According to transition-state theory on r²SCAN+rVV10, the etch step (*Si)(*SiH)2SiF + HF(g) → (*SiH)2SiF2 + *SiH (HF breaking the Si-Si back bond) on H-terminated Si(110) (one H per surface Si atom) (1.25 nm² slab model) (remark: this method missed its lab check on barriers) has a log10 of the reaction rate per free site in s⁻¹ from the gas phase at 1 Torr and 25 °C of -20.9, a log10 of the reaction rate per free site in s⁻¹ from the gas phase at 1 Torr and 250 °C of -10.5, a log10 of the reaction rate per free site in s⁻¹ from the gas phase at 1 Torr and 600 °C of -4.9, a decadic logarithm of the barrier-crossing rate constant in s⁻¹ from the adsorbed state at 25 °C of -16.3, a decadic logarithm of the barrier-crossing rate constant in s⁻¹ from the adsorbed state at 250 °C of -4.1 and a decadic logarithm of the barrier-crossing rate constant in s⁻¹ from the adsorbed state at 600 °C of 2.3. At the transition-state theory on RPBE//r²SCAN+rVV10 level, the etch step (*O)2SiF2 + H2O(g) → (*O)SiF2(OH) + *OH (H2O breaking the Si-O back bond; once the site has reacted with 1 HF) on hydroxylated (101) surface of α-cristobalite SiO2 with 4.9 single silanol groups nm⁻² (A = 1.63 nm² per surface cell) (remark: r2SCAN+rVV10 missed its lab check on barriers; a higher saddle may lie on the way) shows a log10 of the reaction rate per free site (s⁻¹) from the gas at 1 Torr and 25 °C of -17.3, a log10 of the reaction rate per free site (s⁻¹) from the gas at 1 Torr and 250 °C of -9.2, a log10 of the reaction rate per free site (s⁻¹) from the gas at 1 Torr and 600 °C of -4.8, a common logarithm of the elementary-step rate constant in s⁻¹ at 25 °C, referenced to the adsorbed state of -11.6, a common logarithm of the elementary-step rate constant in s⁻¹ at 250 °C, referenced to the adsorbed state of -1.4 and a common logarithm of the elementary-step rate constant in s⁻¹ at 600 °C, referenced to the adsorbed state of 4.0.